With DFT (LDA), we obtain for Ta3WO8 (P2/m) a density of states within about 0.4 eV of the Fermi level of 0.373 states/eV per atom.

With DFT-r2SCAN, we obtain for W3NbO8 (P2/m) (constrained to the Ti3NbO8 lattice) a density of states within about 0.4 eV of the Fermi level of 0.536 states/eV per atom.

Calculations on ordered Zr0.25Ti0.75Si2 (Amm2) (+0.75% strain applied along the [100] axis) with DFT-r2SCAN (remark: doubtful: the average over energy may be far from the value at the Fermi level itself, and can even change the other way) yield a density of states within about 0.4 eV of the Fermi level of 0.262 states/eV per atom.

With GFN1-xTB (tight binding), we obtain for B6N5Sb (Amm2) a density of states within about 0.4 eV of the Fermi level of 0.134 states/eV per atom.

Calculations on NbTiReWS8 (Pmm2) with GFN1-xTB (tight binding) (remark: doubtful: it relaxed to a cell whose proportions differ from the given one's by over 8%) yield a density of states within about 0.4 eV of the Fermi level of 0.582 states/eV per atom.

Calculations on Hf3CoNiSi3 (Amm2) ((001) plane strained biaxially by -0.8%) with DFT-PBE yield a density of states within about 0.4 eV of the Fermi level of 0.588 states/eV per atom, an energy relative to the unstrained cell of 1.749 meV/atom and a mean in-plane stress, positive in tension of -2.364 GPa.

With DFT-PBEsol, we obtain for Ti8N5 (P-4m2) a density of states within about 0.4 eV of the Fermi level of 0.551 states/eV per atom.

With DFT-PBEsol, we obtain for MnFePtCo (P4mm) ((100) biaxial strain, ε∥ = +2.4%, ε⊥ = 0) (remark: doubtful) a density of states within about 0.4 eV of the Fermi level of 0.923 states/eV per atom, a largest spin moment on one atom of 3.314 μB, an energy relative to the unstrained cell of 18.72 meV/atom and a mean in-plane stress, positive in tension of 9.688 GPa.

Calculations on HfZrN2 (C2) with DFT (LDA) yield a density of states within about 0.4 eV of the Fermi level of 0.307 states/eV per atom.

Calculations on MgSb2 (I4/mmm) with LAK yield a density of states within about 0.4 eV of the Fermi level of 0.461 states/eV per atom.

With LDA (VWN), we obtain for Mn3AlC (Pm-3m) (spins ferromagnetic) a density of states within about 0.4 eV of the Fermi level of 0.943 states/eV per atom, a spin polarisation near the Fermi level of -21.69 % and a largest spin moment on one atom of 1.197 μB. Measurements on Mn3AlC (perovskite type, Pm-3m) find an ordered moment of 1.25 μB (for Mn).

Calculations on MgCo6Ge6 (P6/mmm) with DFT-r2SCAN yield a density of states within about 0.4 eV of the Fermi level of 0.488 states/eV per atom.

With rSCAN, we obtain for WMo2TaTe8 (Pm) a density of states within about 0.4 eV of the Fermi level of 0.298 states/eV per atom.

With vdW-DF-C09, we obtain for Li7Pb2 (Cmmm) (-0.75% strain applied along the [100] axis) a density of states within about 0.4 eV of the Fermi level of 0.188 states/eV per atom.

Calculations on GaAl7As8 (C2/m) (-0.75% uniaxial strain along [100]) with WC yield a density of states within about 0.4 eV of the Fermi level of 0.225 states/eV per atom.

Calculations on Co4NiSi10 (C2/m) (-2.4% uniaxial strain along [010]) with DFT-r2SCAN yield a density of states within about 0.4 eV of the Fermi level of 0.261 states/eV per atom, an energy relative to the unstrained cell of 5.113 meV/atom and a uniaxial stress, positive in tension of -5.174 GPa.